First-principles data

Within DFT-r2SCAN, NaSn2As2 [R-3m] (-1.5% biaxial strain in the (0001) plane) is found to have an average DOS within approximately ±0.2 eV of the Fermi level of 0.270 states/eV per atom, an E(ε) − E(0) of 4.578 meV per atom and a mean in-plane stress (negative in compression) of -1.917 GPa.
Fe2RuBiO6 [R3] was studied in PW91, where its average DOS within approximately ±0.2 eV of the Fermi level equals 0.536 states/eV per atom, its electron spin polarization in an energy window around EF equals -89.34 % and its largest single-site spin moment (m_max) equals 3.576 μ_B.
Within PBE+D3(BJ), Pt3TeSe5 [P3m1] (+1.5% biaxial strain in the (0001) plane) (remark: doubtful: the average over energy may be far from the value at the Fermi level itself, and can even change the other way) is found to have an average DOS within approximately ±0.2 eV of the Fermi level of 0.290 states/eV per atom.
Within DFT-PBE, hcp Nb [P63/mmc] is found to have an average DOS within approximately ±0.2 eV of the Fermi level of 1.404 states/eV per atom, an avg. Fermi velocity vF of 4.581 10⁵ m/s and a total energy with respect to the face-centered cubic phase of -27.41 meV per atom.
KEuHfWO6 [F-43m] (at 3 GPa) was studied in DFT-PBEsol (remark: doubtful), where its average DOS within approximately ±0.2 eV of the Fermi level equals 0.296 states/eV per atom and its electron spin polarization in an energy window around EF equals 30.26 %.
Within DFT-r2SCAN, Ag2Y [Fd-3m] (on the lattice of Li2Y) is found to have an average DOS within approximately ±0.2 eV of the Fermi level of 0.786 states/eV per atom, a VRH shear modulus G of 12.66 GPa, a Hill-averaged Young's modulus of 34.38 GPa, an elastic stiffness c11 of 60.38 GPa, an elastic stiffness c12 of 30.21 GPa and an elastic stiffness c44 of 11.26 GPa.
Within r2SCAN+rVV10, BaSiN2 [P-6m2] is found to have an average DOS within approximately ±0.2 eV of the Fermi level of 0.391 states/eV per atom and an avg. Fermi velocity vF of 6.189 10⁵ m/s.
Within WC, Al6CuIr [P-6m2] (pressurized to 5 GPa) is found to have an average DOS within approximately ±0.2 eV of the Fermi level of 0.319 states/eV per atom.